Calculated properties

According to HSE06 on r2SCAN geometries, an O atom (bonded to 3 In; 3.97 Å from the defect) at interstitial H (charge -1; as a hydroxyl; nearest metals Zn at 2.4 Å, In at 2.6 Å, In at 3.0 Å, Ga at 3.2 Å and Ga at 3.2 Å) in low-density amorphous InGaZnO₄ (5.24 g/cm³) (remark: such values missed their lab check; a learned potential made the glass; metals trap two of the electrons, and in HSE06 such forms are almost never as stable as charge +1; includes a lasting rearrangement of the glass) has a ¹⁷O quadrupolar coupling constant C_Q of 5.84 MHz.